Computed values

trigonal MnCl<sub>2</sub> (space group P-3m1) by PBE → V/N 22.4 Å³/atom
orthorhombic NbMn<sub>3</sub>O<sub>8</sub> (space group Cmmm) by r²SCAN → V/N 10.1 Å³/atom
hexagonal PdCo<sub>4</sub>Sc (space group P6<sub>3</sub>mc) by r²SCAN → V/N 13.0 Å³/atom
monoclinic CuLa<sub>2</sub>CsSe<sub>6</sub> (space group C2/m) by r²SCAN → V/N 30.4 Å³/atom
tetragonal CuMn<sub>4</sub>Rb<sub>3</sub>P<sub>4</sub> (space group I4/mmm) by r²SCAN → V/N 23.0 Å³/atom
hexagonal SnIrLu (space group P-62m) by r²SCAN → V/N 20.2 Å³/atom
orthorhombic FeF<sub>5</sub> (space group Cmcm) by r2SCAN+U → V/N 14.6 Å³/atom
CsAuBiAs (space group Cmc21) by r2SCAN+rVV10 → V/N 33.4 Å³/atom
orthorhombic MgAgF<sub>5</sub> (space group Imma) by r²SCAN → V/N 15.8 Å³/atom
Na2PtGe (space group P63/mmc) by r2SCAN+rVV10 → V/N 19.9 Å³/atom
hexagonal Co<sub>9</sub>H (space group P6<sub>3</sub>mc) by r²SCAN → V/N 9.8 Å³/atom
orthorhombic KH<sub>2</sub>SeI (space group Pmma) by rev-vdW-DF2 → V/N 30.7 Å³/atom
monoclinic MoHfCa<sub>2</sub>O<sub>6</sub> (space group P2<sub>1</sub>/c) by r2SCAN+U → V/N 12.4 Å³/atom
monoclinic PtLu<sub>2</sub>Ge<sub>6</sub> (space group C2/m), treated as non-magnetic by r²SCAN → V/N 19.2 Å³/atom
WBO4 (space group I41/a) by r²SCAN → V/N 7.9 Å³/atom
triclinic Cr<sub>5</sub>MnO<sub>16</sub> (space group P-1) by r2SCAN+U → V/N 13.7 Å³/atom
orthorhombic Ni<sub>2</sub>TaP (space group Pnma) by r²SCAN → V/N 12.3 Å³/atom
tetragonal Sn<sub>2</sub>Ni<sub>5</sub>Ca (space group I4/mcm) by r2SCAN+rVV10 → V/N 16.4 Å³/atom
rhombohedral Mg<sub>4</sub>NaBN<sub>4</sub> (space group R-3m) by r²SCAN → V/N 12.8 Å³/atom
tetragonal TaTlN<sub>2</sub>Br<sub>6</sub> (space group I-4m2) by r2SCAN+rVV10 → V/N 28.2 Å³/atom
orthorhombic MoCoLiCl<sub>6</sub> (space group Pnn2) by r2SCAN+rVV10 → V/N 21.3 Å³/atom
hexagonal CuTiSi (space group P-62m) by r²SCAN → V/N 13.7 Å³/atom
Th2TeI2 (space group R-3m) by optB86b-vdW → V/N 33.5 Å³/atom
monoclinic Al<sub>2</sub>MgH<sub>8</sub> (space group C2) by vdW-DF-cx → V/N 10.8 Å³/atom
cubic TaCsF<sub>6</sub> (space group Fm-3m) by PBE → V/N 30.8 Å³/atom
LaBiOS2 (space group P4/nmm) by PBE → V/N 23.4 Å³/atom
antiperovskite AlLa<sub>3</sub>N (space group Pm-3m) by PBE → V/N 26.5 Å³/atom
trigonal CsYS<sub>2</sub>O<sub>8</sub> (space group P-3) by HSE06 → V/N 18.6 Å³/atom
tetragonal Li<sub>5</sub>NBr<sub>2</sub> (space group P4/mmm) by PBE → V/N 20.7 Å³/atom
monoclinic SnCaCs<sub>2</sub>Br<sub>6</sub> (space group P2<sub>1</sub>/c) by HSEsol → V/N 36.9 Å³/atom
trigonal KP<sub>2</sub>N<sub>3</sub>F<sub>2</sub> (space group P31m) by r²SCAN → V/N 13.6 Å³/atom
triclinic H<sub>4</sub>P<sub>2</sub>O<sub>3</sub>Cl<sub>2</sub> (space group P1) by r2SCAN+D3 → V/N 16.4 Å³/atom